formula  symmetry  case  theory  result
BaAuGa  P-6m2  -  DFT-r2SCAN  heat of formation -0.67 eV per atom
ZnTcMo  #12  non-spin-polarized  DFT-r2SCAN  calculated band-gap energy 0.00 eV